We ran transition-state theory on rev-vdW-DF2//r2SCAN+rVV10 on Mo(CO)6 adsorbed on a full inhibitor layer of ethanol (bound by EtOH + OH* → C2H5O* + H2O; 5.4 per nm²), less one molecule per cell, on amorphous Al2O3 with 7.2 OH per nm² (1.11 nm² cell) (remark: not checked against measurements; one patch of a glass that a learned potential made; the slab has a lower form; with estimated vibrations) and found that its Arrhenius activation energy of molecular desorption (250 °C) is 0.54 eV, its log10 of the rate constant of molecular desorption in s⁻¹ (150 °C) is 10.8, its log10 of the rate constant of molecular desorption in s⁻¹ (250 °C) is 12.0 and its log10 of the rate constant of molecular desorption in s⁻¹ (350 °C) is 12.9. We ran r2SCAN+rVV10 on the reaction Hf(NEtMe)4 → Hf(NEtMe)3* + NEtMe* (Hf(NEtMe)4 = tetrakis(ethylmethylamido)hafnium) at a full inhibitor layer of acetic acid (bound by AcOH → C2H3O2* + ½ H2; 7.4 per nm²), less one molecule per cell, on clean (110) surface of tungsten (lateral cell area: 1.48 nm²) (remark: not checked against measurements; from a constrained structure, not a true saddle; the inhibitors move aside, over an unknown barrier) and found that its transition-state energy (relative to the separated reactants) is 4.20 eV, its activation barrier (from the adsorbed state) is 4.80 eV and its shift of the transition-state energy by the inhibitor (inhibited less uninhibited surface, each at its best site) is 7.47 eV. We ran scalar-relativistic r2SCAN on an isolated neutral F–Sc atom pair (Φ = V/V_C, with V_C the bare-nucleus Coulomb repulsion, lowest electronic state found) (remark: not checked against measurements) and found that its screening function (1.5 Å apart) is -0.00242. When C_O in low quartz (silica) (N↑ − N↓ equivalent to 1 μB at q = +1 and 2 μB at q = 0, higher-lying local minimum at q = 0) is calculated with DD-r2SCAN (remark: one charge is never the lowest (negative U)), the transition level above valence band (+1/0) is 6.45 eV and the transition level below conduction band (+1/0) is 4.13 eV. When the reaction Hf* + 4 F* + 3 HNMe2(g) → Hf vacancy + HfF(NMe2)3(g) + 3 HF(g) at a top Hf atom (originally bonded to 5 F and 1 O) on F-covered amorphous HfO₂ (6.7 F atoms/nm²) (lateral cell area of 1.19 nm²) is calculated with ωB97M-V//r2SCAN+rVV10 (remark: r2SCAN+rVV10 missed its lab check on which materials etch; one patch of a glass that a learned potential made; the surface is metastable, as it has a lower form), the overall reaction energy per atom removed is 7.92 eV. When the band of the Mo-N stretch of N bonded to Mo and Si (mixed with the Si-N stretch of N bonded to Mo and Si; one mode per cell) at the reacting site after the step N-MoCl4* + NH3 → N-MoCl3(NH2)* + HCl (earlier: MoCl5 binds at N-H and loses Cl as HCl; one surface proton had also moved) on β-Si₃N₄(0001) with NH₂ and NH coverages of 6.0 and 6.0 nm⁻² (lateral cell size 1.5 nm²) is calculated with r2SCAN+rVV10 (remark: the product may have lower forms), the mean length of the stretching bonds is 1.750 Å, the Cartesian force constant between the bond's two atoms (along the bond) is 36.7 eV/Å² and the share of the named motion in the band is 52 %. We ran transition-state theory on r2SCAN+rVV10 on the reaction Ru(EtCp)2 → Ru(EtCp)* + EtCp* (Ru(EtCp)2 = bis(ethylcyclopentadienyl)ruthenium) on ruthenium (0001) surface with an ordered (2×2) oxygen adlayer in hcp hollows at 1/4 monolayer coverage (10 Pa gas pressure, 1.01 nm² cell) (remark: this method missed its lab check on sticking probabilities; a structure isn't fully relaxed; crowded by its periodic images; the saddle may be that of another motion; with estimated vibrations) and found that its log10 of the prefactor of the reaction from the adsorbed state in s⁻¹ (250 °C) is 13.7 and its log10 of the rate constant of the reaction from the adsorbed state in s⁻¹ (250 °C) is -2.9. We ran transition-state theory on r2SCAN+rVV10 on triethylaluminium adsorbed on a full inhibitor layer of aniline (bound by aniline → C6H6N* + ½ H2; 2.6 per nm²) on bare Mo(110) (1.54 nm² cell) (remark: not checked against measurements; with estimated vibrations) and found that its Arrhenius activation energy of molecular desorption (250 °C) is 1.19 eV, its log10 of the prefactor of molecular desorption in s⁻¹ (250 °C) is 19.9, its log10 of the rate constant of molecular desorption in s⁻¹ (150 °C) is 5.7, its log10 of the rate constant of molecular desorption in s⁻¹ (250 °C) is 8.4 and its log10 of the rate constant of molecular desorption in s⁻¹ (350 °C) is 10.3. We ran LAK ΔSCF on r2SCAN geometries on an In atom (neighbours O at 2.00, 2.13 and 2.15 Å; H at 1.73 Å; nearest metal Zn at 3.29 Å; 1.73 Å from the defect) at an O vacancy holding one H (charge -1; as H on metal; the missing O was bonded to 3 In and 1 Zn; nearest metals Zn at 1.5 Å, Zn at 1.7 Å, Zn at 1.8 Å, Zn at 2.4 Å and Zn at 3.2 Å) in amorphous InGaZnO4 (remark: not checked against measurements; a learned potential made the glass; metals trap two of the electrons, and in HSE06 such forms are almost never as stable as charge +1; includes a lasting rearrangement of the glass; without the cell's charged background, about 0.2 eV higher per unit of positive charge) and found that its core-level In 3d binding-energy shift (relative to its element's mean in the defect-free film) is -0.18 eV. We ran r2SCAN-D4//ωB97X-D3(BJ) on the gas-phase reaction Si(CH3)3(N(CH3)2) + cyclo[NHSiH2NHSiH2] → Si(CH3)3(cyclo[NSiH2NHSiH2]) + HN(CH3)2 (second reactant: a molecular model of a silazane ring of two Si; surface modeled: silicon nitride) (remark: not checked against measurements; a structure keeps a stray imaginary mode) and found that its reaction enthalpy at 298 K is -29.0 kJ/mol. When O_Ge in diamond-cubic germanium (Fd-3m) (charge-state-specific ground-state geometry) is calculated with HSE06, the change in formation energy at a hydrostatic volume change of -1.5% (charge -2, Fermi level at the valence band top) is -64 meV, the change in formation energy at a hydrostatic volume change of +1.5% (charge -2, Fermi level at the valence band top) is 50 meV, the change in formation energy at -2% biaxial strain in the (001) plane in the most favourable orientation (charge -2, Fermi level at the valence band top) is -564 meV, the change in formation energy at +2% biaxial strain in the (001) plane in the most favourable orientation (charge -2, Fermi level at the valence band top) is -411 meV, the change in formation energy at -1% strain under uniaxial stress along [110] in the most favourable orientation (charge -2, Fermi level at the valence band top) is -292 meV and the change in formation energy at +1% strain under uniaxial stress along [110] in the most favourable orientation (charge -2, Fermi level at the valence band top) is -95 meV. When the surface reaction PF₃_ads → PF₂_ads + F_ads on NiSi(111), Ni/Si termination is calculated with RPBE//rev-vdW-DF2, the activation barrier from the adsorbed reactant is 0.76 eV and the energy of the transition state relative to the gas-phase reactant is 0.46 eV. We ran r2SCAN ΔSCF on r2SCAN+rVV10 geometries on an O atom (bonded to C, and to Si of the surface) of intact adsorbed acetylacetone (enol) on unpassivated silicon (100) in the p(2×2) tilted-dimer structure (adsorbate coverage of 0.85 per nm²) (remark: not checked against measurements; at best metastable, as a reacted form is lower) and found that its core-level O 1s binding-energy shift (relative to O bonded to C in gaseous Hacac) is -0.25 eV, its initial-state part of the O 1s shift (relative to O bonded to C in gaseous Hacac) is 1.56 eV and its final-state (screening) part of the O 1s shift (relative to O bonded to C in gaseous Hacac) is -1.81 eV. We ran PBEsol ΔSCF on r2SCAN+rVV10 geometries on a C atom (bonded to 3 H and C; 2.9 Å above the adsorbate-free surface's top heavy atom) of intact adsorbed AlEt3 on pristine copper (111) substrate (adsorbate coverage of 1.14 per nm²) (remark: its lab check passed, but had no case like this) and found that its core-level C 1s binding energy (from the Fermi level, calibrated to one measured line) is 284.23 eV. We ran r2SCAN + T-matrix and Boltzmann transport on As_B in zinc-blende boron nitride (uncharged defects at 1E20/cm3, 300 K, relaxation-time approx.) (remark: this method missed its lab check) and found that its phonon frequency (below which 50% of the heat is carried) is 5.8 THz and its phonon mean free path (below which 50% of the heat is carried) is 110 nm. We ran LDA on t-phase Hf₀.₂₅Zr₀.₇₅O₂ (space group P42/nmc) with 3.12 cation% Ce (unstressed, disorder represented by a single Zr₂₄Hf₇CeO₆₄ quasirandom cell) (remark: the same calculation in r2SCAN+rVV10 missed its lab check) and found that its mean static permittivity (at fixed strain) is 42.0, its lowest principal static permittivity (at fixed strain) is 20.6, its middle principal static permittivity (at fixed strain) is 51.9 and its highest principal static permittivity (at fixed strain) is 53.6. We ran r2SCAN-D4//PBE0-D3(BJ) on the gas-phase reaction Hf(NMe2)3(NEtMe) → Hf(NMe2)3 + NEtMe (remark: not checked against measurements) and found that its bond dissociation enthalpy at 298 K is 364.0 kJ/mol. When monoclinic La₄C₅Cl₂ (C2/m) (r2SCAN-relaxed structure, b < c < a) is calculated with PBEsol + Boltzmann transport with a constant mean free path (remark: not checked against measurements), the transverse orbital magnetoresistance Δρ/ρ (averaged over three axes, with field times mean free path at 100 T nm) is 5.8 %, the transverse orbital magnetoresistance Δρ/ρ (averaged over three axes, with field times mean free path at 1000 T nm) is 100 %, the longitudinal orbital magnetoresistance Δρ/ρ (averaged over three axes, with field times mean free path at 100 T nm) is 2.9 % and the longitudinal orbital magnetoresistance Δρ/ρ (averaged over three axes, with field times mean free path at 1000 T nm) is 38 %. We ran r2SCAN+rVV10//rev-vdW-DF2 on dissociation of adsorbed SiClI₃ into SiI₃* and Cl* on Si-terminated t-MoSi₂(112) (tetragonal) (remark: the same calculation in rev-vdW-DF2 missed its lab check; an adsorbate has partly split; the barrier may be far too high, as the path may not begin at the reactant's lowest pose; DFT didn't follow the whole path; an earlier saddle may be higher) and found that its activation barrier from the adsorbed reactant is 0.95 eV. When CH₂NH_ads → CHNH_ads + H_ads on aluminum-terminated theta-phase CuAl₂(001) is calculated with r2SCAN+rVV10//rev-vdW-DF2 (remark: the same calculation in rev-vdW-DF2 missed its lab check), the activation barrier from the adsorbed reactant is 1.53 eV and the energy of the transition state relative to the gas-phase reactant is -1.31 eV. We ran PBEsol on wurtzite-type GaN with zinc substituted on 12.5% and tungsten on 4.17% of the cation sites (fully relaxed, single Ga₄₀Zn₆W₂N₄₈ SQS, single domain) (remark: the same calculation in r2SCAN+rVV10 missed its lab check) and found that its piezoelectric constant d33 is 3.3 pm/V, its piezoelectric constant d31 is -1.6 pm/V, its piezoelectric constant d15 is -3.0 pm/V and its piezoelectric constant d33,f of a clamped film (along c) is 2.33 pm/V. We ran transition-state theory on rev-vdW-DF2//r2SCAN+rVV10 on bis(tert-butylimido)bis(dimethylamido)molybdenum adsorbed on clean (111) surface of platinum (lateral cell area: 1.07 nm²) (remark: this method missed its lab check on desorption; its electronic state is in doubt) and found that its Arrhenius activation energy of molecular desorption (250 °C) is 2.88 eV, its log10 of the rate constant of molecular desorption in s⁻¹ (150 °C) is -10.0, its log10 of the rate constant of molecular desorption in s⁻¹ (250 °C) is -3.5, its log10 of the rate constant of molecular desorption in s⁻¹ (350 °C) is 1.0 and its log10 of the rate constant of molecular desorption in s⁻¹ (450 °C) is 4.2. When LiTaO3 (R3c) (LiNbO3-type structure, in tension along [10-11], other stresses relaxed) is calculated with r²SCAN, the strain energy (at 12.5% tensile strain) is 80.6 meV/atom. When gaseous Hf(NHSiH2NHSiH2CH3)(CH3O)(MeCp)2 is calculated with ωB97X-D3(BJ), the dipole moment is 2.88 D.